Computed values

Tm-Mg-Al compound Tm3Mg2Al in P-3m1, no. 164 by r2SCAN -> shear modulus G 35 GPa, Young's modulus 88 GPa
scandium germanide ScGe3 in Cmcm, no. 63 by r2SCAN -> shear modulus G 61 GPa, Young's modulus 149 GPa
calcium indium nitride Ca2InN in Cmcm, no. 63 by PBEsol -> shear modulus G 33 GPa, Young's modulus 81 GPa
Mn-Ni-Ga compound MnNi3Ga in Amm2, no. 38 by r2SCAN -> shear modulus G 81 GPa, Young's modulus 211 GPa
Sc-Ni-Sn compound ScNiSn in P-62m, no. 189 by r2SCAN+rVV10 -> shear modulus G 67 GPa, Young's modulus 169 GPa
rocksalt lanthanum monoantimonide in Fm-3m, no. 225 by PBEsol -> shear modulus G 31 GPa, Young's modulus 79 GPa
BaZnGeSe4 in Ama2, no. 40 by r2SCAN+rVV10 -> shear modulus G 17 GPa, Young's modulus 44 GPa
La3SbO3 in C2/m, no. 12 by r2SCAN -> shear modulus G 36 GPa, Young's modulus 94 GPa